A selenium interstitial in Ge1 Mg2 Se4 [Pnma, #62] was studied in r2SCAN with HSE06 band edges (remark: further charges may be stable), where its E(2+/+) - E<sub>VBM</sub> equals 0.48 eV, its E<sub>CBM</sub> - E(2+/+) equals 1.94 eV, its E(+/0) - E<sub>VBM</sub> equals 0.57 eV, its E<sub>CBM</sub> - E(+/0) equals 1.86 eV, its E(0/2-) - E<sub>VBM</sub> equals 2.35 eV and its E<sub>CBM</sub> - E(0/2-) equals 0.08 eV.